DFT results

ordered Al<sub>0.25</sub>In<sub>0.75</sub>N (Pm-3m) / rSCAN (remark: doubtful: the cell and its end members may not have kept one structure) / ΔH<sub>mix</sub> relative to InN (Fm-3m) and AlN (Fm-3m): 209.1 meV per atom
ordered Al<sub>0.75</sub>In<sub>0.25</sub>N (Pm-3m) / rSCAN / ΔH<sub>mix</sub> relative to InN (Fm-3m) and AlN (Fm-3m): 289.7 meV per atom